First-principles data

Formula & Symmetry & Method & Theoretical least direct gap [eV] & Theoretical band gap with spin-orbit coupling [eV] \\
\hline
YIn(BO$_{3}$)$_{2}$ & R$\bar{3}$ & HSE06 & 6.36 & 5.90 \\